Computed values

Formula; System; Method; Remark; ΔBE(Ta 4f7/2) vs. the substrate peak [eV]; Initial-state contribution to the substrate-referenced tantalum 4f7/2 binding-energy shift [eV]; Final-state contribution to the Ta 4f7/2 core-level shift relative to the substrate peak [eV]
bare cubic TaN(100), distorted; "surface Ta atom (bonded to 5 N, and to Cl of the adsorbate; 0.7 Å below the adsorbate-free surface's top heavy atom; one of 2 alike) beside intact adsorbed WCl5, coverage 0.65 per nm²"; r²SCAN ΔSCF on r²SCAN+rVV10 geometries; "its lab check passed, but had no case like this; the thin slab distorts; the surface is metastable, as it has a lower form; the slab is probably too thin, so it may be 0.4 eV off"; 0.02; -0.09; 0.11